We ran rev-vdW-DF2 on the reaction Ir(acac)(CO)2* → Ir(CH3C(O)CC(CH3)O)(CO)2* + H* on Ir(111) precovered with 5.6 CO per nm² (1.61 nm² cell, acac: acetylacetonate) (remark: this method puts whole depositions too far uphill) and found that its energy of reaction with all species adsorbed separately is -0.37 eV.